Computed values

We ran r2SCAN on Na₂ThP₂ (space group P3̄m1, #164) and found that its ΔH_f is -1.05 eV per atom.